r2SCAN run on Zn5Se3Te2 (Imm2), +2% uniaxial strain along [001] finished: computed smallest direct gap = 1.262 eV
r²SCAN+rVV10 run on ordered W0.5Mo0.5S2 (P-6m2, No. 187) (remark: doubtful) finished: mean electron mass = 0.66 electron masses
MACE-MPA-0 (machine-learned potential) run on B6 Mn2 Ta1 (P6/mmm, No. 191) (remark: without LO-TO splitting) finished: top optical phonon = 903 cm⁻¹
PBE run on zinc-blende MnN, +2% biaxial strain parallel to (110) finished: density of states within about 0.2 eV of the Fermi level = 0.645 states/eV per atom, mean Fermi velocity = 1.574 10⁵ m/s
r2SCAN run on ordered Ga0.5Al0.5Bi (P3m1, No. 156) finished: bulk modulus = 44 GPa
PBE+D3(BJ) run on S1 Se1 W1 (P-3m1, No. 164), +2.4% uniaxial strain parallel to [1-100] finished: mean transverse strain = -0.389 %
PBE run on N4 Sc3 Ti1 (Pm-3m, No. 221) finished: volume = 11.0 Å³ per atom
MACE-MPA-0+D3(BJ) (machine-learned potential) run on BaSrTi2O6 (Fm-3m), +3% biaxial strain in the (001) plane finished: volume = 13.0 Å³ per atom